Simulation summary

ruthenium aluminide (Pm$\bar{3}$m), isolated 2.95 nm thick (110) slab, 14-atomic-layer slab, ordered H adsorption on the top side at a coverage of 7.9 × 10¹⁴ atoms/cm², conduction along [001] at 300 K by PBEsol on rescaled r²SCAN geometries (remark: not checked against measurements; a slightly lower magnetic state may exist) => ballistic conductance per width G/W at -0.2 eV relative to the Fermi level 44.6 G₀/nm, ballistic conductance per width G/W at -0.1 eV relative to the Fermi level 45.0 G₀/nm, ballistic conductance per width G/W at +0.1 eV relative to the Fermi level 42.2 G₀/nm, ballistic conductance per width G/W at +0.2 eV relative to the Fermi level 38.7 G₀/nm
Ir (Fm-3m), free-standing 1.11 nm thick (111) film, 5 atomic layers, with 7.8 Cl atoms/nm² adsorbed in an ordered layer on the top face, 300 K, current along [10-1] by PBEsol on rescaled r²SCAN geometries (remark: not checked against measurements; the adsorbed atoms are so close that they probably repel and overlap) => width-normalized ballistic conductance 21.5 G₀/nm, ballistic conductance normalised to cross-sectional area 1.50 ×10¹⁵ S/m², bulk-normalized ballistic conductance per area 0.736, electrical conductivity normalized to the bulk value for the same constant relaxation time 0.481, fraction of the adsorbate-free film's ballistic conductance along the same lattice direction 0.814
platinum (Fm$\bar{3}$m), isolated 2.94 nm thick (111) slab, at 300 K, for charge transport in the [10$\bar{1}$] direction in a slab of 13 atomic planes by GGA-PBEsol (remark: not checked against measurements) => ballistic conductance per width G/W at -0.2 eV relative to the Fermi level 71.6 G₀/nm, ballistic conductance per width G/W at -0.1 eV relative to the Fermi level 74.1 G₀/nm, ballistic conductance per width G/W at +0.1 eV relative to the Fermi level 59.7 G₀/nm, ballistic conductance per width G/W at +0.2 eV relative to the Fermi level 51.6 G₀/nm
Rh (Fm-3m), free-standing 0.67 nm thick (110) film, 5 atomic layers, with 9.8 N atoms/nm² adsorbed in an ordered layer on the top face, 300 K, current along [1-10] by PBEsol on rescaled r²SCAN geometries (remark: not checked against measurements; functionals differ widely on its moments) => width-normalized ballistic conductance 11.9 G₀/nm, ballistic conductance normalised to cross-sectional area 1.38 ×10¹⁵ S/m², bulk-normalized ballistic conductance per area 0.594, electrical conductivity normalized to the bulk value for the same constant relaxation time 0.319, fraction of the adsorbate-free film's ballistic conductance along the same lattice direction 0.743
copper (Fm$\bar{3}$m), isolated 1.24 nm thick (111) slab, 6-atomic-layer slab, ordered H adsorption on the top side at a coverage of 9 × 10¹⁴ atoms/cm², conduction along [10$\bar{1}$] at 300 K by RPBE on rescaled r²SCAN geometries (remark: not checked against measurements) => ballistic conductance per width G/W at -0.2 eV relative to the Fermi level 11.6 G₀/nm, ballistic conductance per width G/W at -0.1 eV relative to the Fermi level 12.3 G₀/nm, ballistic conductance per width G/W at +0.1 eV relative to the Fermi level 12.2 G₀/nm, ballistic conductance per width G/W at +0.2 eV relative to the Fermi level 11.9 G₀/nm
IrAl (Pm$\bar{3}$m), isolated 0.43 nm thick (111) slab, 5 atomic planes, both outermost planes Al, [10$\bar{1}$] transport at 300 K by r2SCAN meta-GGA (remark: not checked against measurements) => width-normalized ballistic conductance 4.18 G₀/nm, ballistic conductance normalised to cross-sectional area 0.750 ×10¹⁵ S/m², bulk-normalized ballistic conductance per area 2.45, electrical conductivity normalized to the bulk value for the same constant relaxation time 1.59
Ru (P63/mmc), free-standing 1.71 nm thick (0001) film, 8 atomic layers, 300 K, current along [11-20] by PBEsol + non-self-consistent spin-orbit coupling on rescaled r²SCAN geometries (remark: not checked against measurements) => width-normalized ballistic conductance 33.5 G₀/nm, ballistic conductance normalised to cross-sectional area 1.53 ×10¹⁵ S/m², bulk-normalized ballistic conductance per area 1.05, electrical conductivity normalized to the bulk value for the same constant relaxation time 0.899
tungsten (Im$\bar{3}$m), isolated 1.79 nm thick (110) slab, at 300 K, for charge transport in the [1$\bar{1}$$\bar{1}$] direction in a slab of 8 atomic planes by PBEsol on rescaled r²SCAN geometries (remark: not checked against measurements) => width-normalized ballistic conductance 25.2 G₀/nm, ballistic conductance normalised to cross-sectional area 1.09 ×10¹⁵ S/m², bulk-normalized ballistic conductance per area 1.15, electrical conductivity normalized to the bulk value for the same constant relaxation time 0.939
WC (P-6m2), free-standing 0.73 nm thick (11-20) film, 5 atomic layers, 300 K, current along [1-100] by r2SCAN meta-GGA (remark: not checked against measurements; magnetic here, unlike the bulk, perhaps spuriously; functionals differ widely on its moments) => width-normalized ballistic conductance 2.67 G₀/nm, ballistic conductance normalised to cross-sectional area 0.284 ×10¹⁵ S/m², bulk-normalized ballistic conductance per area 1.07, electrical conductivity normalized to the bulk value for the same constant relaxation time 0.739, G↑/(G↑ + G↓) in the ballistic limit (↑ = majority spin) 62 %
rhodium silicide (Pnma), isolated 0.64 nm thick (001) slab, atomic layers: 8, termination: Si on Rh (both faces), unrelaxed first interlayer spacing: 0.93 Å, temperature: 300 K, current direction: [100] by PBEsol + non-self-consistent spin-orbit coupling on rescaled r²SCAN geometries (remark: not checked against measurements) => width-normalized ballistic conductance 2.63 G₀/nm, ballistic conductance normalised to cross-sectional area 0.321 ×10¹⁵ S/m², bulk-normalized ballistic conductance per area 2.72, electrical conductivity normalized to the bulk value for the same constant relaxation time 4.29
molybdenum phosphide (P$\bar{6}$m2), isolated 1.12 nm thick (10$\bar{1}$0) slab, thickness: 8 atomic layers, non-equivalent faces, top termination: P, top-side adsorbate: N (ordered, 9.7 atoms/nm²), T = 300 K, J ∥ [1$\bar{2}$10] by RPBE on rescaled r²SCAN geometries (remark: not checked against measurements) => width-normalized ballistic conductance 8.16 G₀/nm, ballistic conductance normalised to cross-sectional area 0.561 ×10¹⁵ S/m², bulk-normalized ballistic conductance per area 0.928, electrical conductivity normalized to the bulk value for the same constant relaxation time 0.724, fraction of the adsorbate-free film's ballistic conductance along the same lattice direction 1.00
nickel monoaluminide (Pm$\bar{3}$m), isolated 1.86 nm thick (100) slab, 13 atomic planes, both outermost planes Al, [011] transport at 300 K by r2SCAN meta-GGA (remark: not checked against measurements) => ballistic conductance per width G/W at -0.2 eV relative to the Fermi level 24.4 G₀/nm, ballistic conductance per width G/W at -0.1 eV relative to the Fermi level 23.6 G₀/nm, ballistic conductance per width G/W at +0.1 eV relative to the Fermi level 24.4 G₀/nm, ballistic conductance per width G/W at +0.2 eV relative to the Fermi level 24.4 G₀/nm
cobalt monosilicide (P2$_1$3), isolated 1.1 nm thick (100) slab, thickness: 20 atomic layers, termination on both faces: Co/Si cut 1.32 Å above the next Co/Si layer, temperature: 300 K, current direction: more conductive in-plane <100> by PBEsol on rescaled r²SCAN geometries (remark: not checked against measurements; functionals differ widely on its moments) => ballistic conductance per width G/W at -0.2 eV relative to the Fermi level 3.65 G₀/nm, ballistic conductance per width G/W at -0.1 eV relative to the Fermi level 4.53 G₀/nm, ballistic conductance per width G/W at +0.1 eV relative to the Fermi level 4.22 G₀/nm, ballistic conductance per width G/W at +0.2 eV relative to the Fermi level 5.69 G₀/nm
cobalt aluminide (Pm$\bar{3}$m), isolated 1.2 nm thick (110) slab, 6-atomic-layer slab, ordered H adsorption on the top side at a coverage of 8.9 × 10¹⁴ atoms/cm², conduction along [001] at 300 K by r²SCAN on rescaled PBEsol geometries (remark: not checked against measurements) => ballistic conductance per width G/W at -0.2 eV relative to the Fermi level 10.7 G₀/nm, ballistic conductance per width G/W at -0.1 eV relative to the Fermi level 10.9 G₀/nm, ballistic conductance per width G/W at +0.1 eV relative to the Fermi level 7.73 G₀/nm, ballistic conductance per width G/W at +0.2 eV relative to the Fermi level 7.57 G₀/nm
TaN (P-6m2), free-standing 0.44 nm thick (11-20) film, 3 atomic layers, 300 K, current along [0001] by RPBE on rescaled r²SCAN geometries (remark: not checked against measurements) => width-normalized ballistic conductance 5.19 G₀/nm, ballistic conductance normalised to cross-sectional area 0.905 ×10¹⁵ S/m², bulk-normalized ballistic conductance per area 32.3, electrical conductivity normalized to the bulk value for the same constant relaxation time 46.0, G↑/(G↑ + G↓) in the ballistic limit (↑ = majority spin) 55 %
osmium (P6$_3$/mmc), isolated 1.08 nm thick (0001) slab, at 300 K, for charge transport in the [11$\bar{2}$0] direction in a slab of 5 atomic planes by RPBE on rescaled r²SCAN geometries (remark: not checked against measurements) => ballistic conductance per width G/W at -0.2 eV relative to the Fermi level 19.5 G₀/nm, ballistic conductance per width G/W at -0.1 eV relative to the Fermi level 20.3 G₀/nm, ballistic conductance per width G/W at +0.1 eV relative to the Fermi level 22.2 G₀/nm, ballistic conductance per width G/W at +0.2 eV relative to the Fermi level 22.2 G₀/nm
Ta (Im-3m), free-standing 1.87 nm thick (110) film, 8 atomic layers, 300 K, current along [001] by r2SCAN meta-GGA (remark: not checked against measurements) => width-normalized ballistic conductance 39.6 G₀/nm, ballistic conductance normalised to cross-sectional area 1.64 ×10¹⁵ S/m², bulk-normalized ballistic conductance per area 0.932, electrical conductivity normalized to the bulk value for the same constant relaxation time 0.841
PtAl (P2$_1$3), isolated 1.69 nm thick (111) slab, asymmetric slab of 24 atomic layers, Pt-terminated top surface cut 0.87 Å above the next Al layer, T = 300 K, transport along [10$\bar{1}$] by RPBE on rescaled r²SCAN geometries (remark: not checked against measurements) => width-normalized ballistic conductance 4.41 G₀/nm, ballistic conductance normalised to cross-sectional area 0.199 ×10¹⁵ S/m², bulk-normalized ballistic conductance per area 0.882, electrical conductivity normalized to the bulk value for the same constant relaxation time 0.468
cobalt disilicide (Fm$\bar{3}$m), isolated 0.31 nm thick (111) slab, atomic layers: 3, termination: Si on Co (both faces), unrelaxed first interlayer spacing: 0.77 Å, temperature: 300 K, current direction: [1$\bar{2}$1] by r2SCAN meta-GGA (remark: not checked against measurements) => width-normalized ballistic conductance 4.41 G₀/nm, ballistic conductance normalised to cross-sectional area 1.12 ×10¹⁵ S/m², bulk-normalized ballistic conductance per area 1.37, electrical conductivity normalized to the bulk value for the same constant relaxation time 1.51
tungsten disilicide (I4/mmm), isolated 1.19 nm thick (101) slab, atomic layers: 12, termination: Si on W (both faces), unrelaxed first interlayer spacing: 0.99 Å, temperature: 300 K, current direction: [010] by RPBE on rescaled r²SCAN geometries (remark: not checked against measurements) => ballistic conductance per width G/W at -0.2 eV relative to the Fermi level 9.23 G₀/nm, ballistic conductance per width G/W at -0.1 eV relative to the Fermi level 8.34 G₀/nm, ballistic conductance per width G/W at +0.1 eV relative to the Fermi level 6.71 G₀/nm, ballistic conductance per width G/W at +0.2 eV relative to the Fermi level 5.20 G₀/nm
gold (Fm$\bar{3}$m), isolated 0.41 nm thick (100) slab, at 300 K, for charge transport in the [001] direction in a slab of 2 atomic planes by RPBE on rescaled r²SCAN geometries (remark: not checked against measurements) => width-normalized ballistic conductance 5.35 G₀/nm, ballistic conductance normalised to cross-sectional area 0.987 ×10¹⁵ S/m², bulk-normalized ballistic conductance per area 1.18, electrical conductivity normalized to the bulk value for the same constant relaxation time 1.12
Co (P63/mmc), free-standing 1.19 nm thick (0001) film, 6 atomic layers, 300 K, current along [11-20] by GGA-PBEsol (remark: not checked against measurements; a lower magnetic state may have been missed) => ballistic conductance per width G/W at -0.2 eV relative to the Fermi level 16.1 G₀/nm, ballistic conductance per width G/W at -0.1 eV relative to the Fermi level 17.0 G₀/nm, ballistic conductance per width G/W at +0.1 eV relative to the Fermi level 19.6 G₀/nm, ballistic conductance per width G/W at +0.2 eV relative to the Fermi level 20.5 G₀/nm
nickel monosilicide (Pnma), isolated 1.17 nm thick (010) slab, at 300 K, for charge transport in the [100] direction in a slab of 7 atomic planes by RPBE on rescaled r²SCAN geometries (remark: not checked against measurements) => width-normalized ballistic conductance 8.93 G₀/nm, ballistic conductance normalised to cross-sectional area 0.583 ×10¹⁵ S/m², bulk-normalized ballistic conductance per area 0.915, electrical conductivity normalized to the bulk value for the same constant relaxation time 0.632
rhodium aluminide (Pm$\bar{3}$m), isolated 0.21 nm thick (110) slab, 1 monolayer, 300 K, transport along [001] by r2SCAN meta-GGA (remark: not checked against measurements; magnetic here, unlike the bulk, perhaps spuriously) => width-normalized ballistic conductance 2.81 G₀/nm, ballistic conductance normalised to cross-sectional area 1.03 ×10¹⁵ S/m², bulk-normalized ballistic conductance per area 2.20, electrical conductivity normalized to the bulk value for the same constant relaxation time 1.47, G↑/(G↑ + G↓) in the ballistic limit (↑ = majority spin) 39 %
molybdenum (Im$\bar{3}$m), isolated 1.73 nm thick (100) slab, at 300 K, for charge transport in the [001] direction in a slab of 11 atomic planes by PBEsol + non-self-consistent spin-orbit coupling on rescaled r²SCAN geometries (remark: not checked against measurements) => width-normalized ballistic conductance 19.5 G₀/nm, ballistic conductance normalised to cross-sectional area 0.876 ×10¹⁵ S/m², bulk-normalized ballistic conductance per area 0.676, electrical conductivity normalized to the bulk value for the same constant relaxation time 0.392
TiN (Fm-3m), free-standing 1.91 nm thick (100) film, 9 atomic layers, 300 K, current along [011] by RPBE on rescaled r²SCAN geometries (remark: not checked against measurements) => width-normalized ballistic conductance 29.2 G₀/nm, ballistic conductance normalised to cross-sectional area 1.17 ×10¹⁵ S/m², bulk-normalized ballistic conductance per area 0.955, electrical conductivity normalized to the bulk value for the same constant relaxation time 0.926
copper dialuminide (I4/mcm), isolated 0.99 nm thick (110) slab, ordered nitrogen adsorption at 4.9 atoms/nm² on the upper face of a slab of 9 atomic planes, each side ending in Al initially 1.35 Å from the Al plane beneath, conduction along [001] at 300 K by r2SCAN meta-GGA (remark: not checked against measurements) => ballistic conductance per width G/W at -0.2 eV relative to the Fermi level 5.83 G₀/nm, ballistic conductance per width G/W at -0.1 eV relative to the Fermi level 6.66 G₀/nm, ballistic conductance per width G/W at +0.1 eV relative to the Fermi level 6.94 G₀/nm, ballistic conductance per width G/W at +0.2 eV relative to the Fermi level 7.32 G₀/nm
silver (Fm$\bar{3}$m), isolated 0.47 nm thick (111) slab, at 300 K, for charge transport in the [1$\bar{2}$1] direction in a slab of 2 atomic planes by r2SCAN meta-GGA (remark: not checked against measurements) => width-normalized ballistic conductance 5.70 G₀/nm, ballistic conductance normalised to cross-sectional area 0.931 ×10¹⁵ S/m², bulk-normalized ballistic conductance per area 1.07, electrical conductivity normalized to the bulk value for the same constant relaxation time 1.05
molybdenum disilicide (I4/mmm), isolated 1.13 nm thick (110) slab, 5-atomic-layer slab, ordered N adsorption on the top side at a coverage of 5.6 × 10¹⁴ atoms/cm², conduction along [1$\bar{1}$0] at 300 K by PBEsol on rescaled r²SCAN geometries (remark: not checked against measurements) => width-normalized ballistic conductance 3.95 G₀/nm, ballistic conductance normalised to cross-sectional area 0.271 ×10¹⁵ S/m², bulk-normalized ballistic conductance per area 2.23, electrical conductivity normalized to the bulk value for the same constant relaxation time 1.09, fraction of the adsorbate-free film's ballistic conductance along the same lattice direction 0.666
TaAs (I41md), free-standing 0.67 nm thick (112) film, 6 atomic layers, unlike faces with the top one Ta-terminated, 300 K, current along [11-1] by PBEsol + non-self-consistent spin-orbit coupling on rescaled r²SCAN geometries (remark: not checked against measurements; functionals differ widely on its moments; very sensitive to the Fermi level) => ballistic conductance per width G/W at -0.2 eV relative to the Fermi level 2.07 G₀/nm, ballistic conductance per width G/W at -0.1 eV relative to the Fermi level 1.93 G₀/nm, ballistic conductance per width G/W at +0.1 eV relative to the Fermi level 2.69 G₀/nm, ballistic conductance per width G/W at +0.2 eV relative to the Fermi level 2.55 G₀/nm
tantalum phosphide (I4$_1$md), isolated 0.66 nm thick (100) slab, at 300 K, for charge transport in the [010] direction in a slab of 4 atomic planes by RPBE on rescaled r²SCAN geometries (remark: not checked against measurements) => width-normalized ballistic conductance 3.12 G₀/nm, ballistic conductance normalised to cross-sectional area 0.360 ×10¹⁵ S/m², bulk-normalized ballistic conductance per area 7.15, electrical conductivity normalized to the bulk value for the same constant relaxation time 3.77
titanium disilicide (Fddd), isolated 1.7 nm thick (001) slab, axes chosen so that a < b < c, 8-atomic-layer slab, ordered oxygen overlayer on the upper surface, coverage 5.1 atoms nm⁻², 300 K, current in the [100] direction by r2SCAN meta-GGA (remark: not checked against measurements) => ballistic conductance per width G/W at -0.2 eV relative to the Fermi level 12.3 G₀/nm, ballistic conductance per width G/W at -0.1 eV relative to the Fermi level 11.9 G₀/nm, ballistic conductance per width G/W at +0.1 eV relative to the Fermi level 10.5 G₀/nm, ballistic conductance per width G/W at +0.2 eV relative to the Fermi level 11.0 G₀/nm